VTe2 (space group P63/mmc)
functional: r2SCAN+rVV10
⟨q_Bader⟩(V): 1.13 e
⟨q_Bader⟩(Te): -0.56 e

C4H2Cl2N4O2 (space group C2/c)
functional: r2SCAN+rVV10
⟨q_Bader⟩(C): 0.95 e
⟨q_Bader⟩(H): 0.51 e
⟨q_Bader⟩(O): -0.50 e
⟨q_Bader⟩(N): -0.88 e
⟨q_Bader⟩(Cl): -0.15 e

Ga2Pd3Ba (space group P6/mmm)
functional: r2SCAN
⟨q_Bader⟩(Ba): 1.27 e
⟨q_Bader⟩(Pd): -0.62 e
⟨q_Bader⟩(Ga): 0.29 e

ScF3 (scandium trifluoride) (space group P6/mmm)
functional: r2SCAN
⟨q_Bader⟩(Sc): 2.29 e
⟨q_Bader⟩(F): -0.76 e